Computed values

| crystal | symmetry | case | method | remark | result |
|---|---|---|---|---|---|
| TiPdIn | P-62m | - | GGA-PBEsol | - | frequency of the lowest Γ-point optical mode (negative values denote imaginary frequencies) 69.61 cm-1 |
| TaMoW2Se8 | Pmm2 | - | r2SCAN+rVV10 | doubtful: it includes the strain energy of another functional's geometry | heat of formation -0.71 eV per atom |
| CaTi2O4-type MgAl2O4 | - | Se substitutional on O (next to 2 Al and 2 Mg), sublattice concentration 1/40 | vdW-DF-cx | doubtful: it includes the strain energy of another functional's geometry | ΔE_sub 8.04 eV |
| PdNiF6 | R-3 | (11-20) face, 12.3 Å thick film | r²SCAN | - | magnetization M 0.25 Bohr magnetons per atom |
| Zn2WO4 | C2/c | - | r²SCAN | - | a 7.923 Å; b lattice parameter 10.90 Å; lattice constant c 4.788 Å |
| YRhGa | Pnma | In substitutional on Ga, sublattice concentration 1/8 | DFT-LDA | doubtful: it includes the strain energy of another functional's geometry | ΔE_sub 0.53 eV |
| Ta2CSi | P63/mmc | - | OFR2 | - | density of states N(E) averaged over approximately E_F ± 0.4 eV 0.333 states/eV per atom |
| Sr3In4Ge2 | C2/m | (010) surface, 9.2 Å film | r²SCAN | - | specific surface energy 0.74 J/m² |
| Cs2OsCl5Br | I4mm | (100) face, 3.6 Å thick film | HSE12s | - | computed E_g 1.97 eV |
| YAuSi | P63/mmc | neutral Si-site vacancy, 24-atom supercell | HSE | - | density of states N(E) averaged over approximately E_F ± 0.4 eV 0.375 states/eV per atom |
| Th3P4-type La3Se4 | - | - | DFT-LDA | - | density of states N(E) averaged over approximately E_F ± 0.4 eV 0.722 states/eV per atom |
| GeSeO | P31 | - | HSE | - | computed E_g 2.53 eV |